First-principles data

Compound & Method & Remark & Substitution energy (Pd taken from solid Pd, Mo returned to solid Mo) [eV] & Segregation energy (from the like site 4.6 Å deep, negative if this site is favored) [eV] \\
\hline
Mo(100) slab with a single Pd-for-Mo substitution at 1.4 Å depth & rev-vdW-DF2 & this method missed its lab check on pure metals & 0.63 & -0.14 \\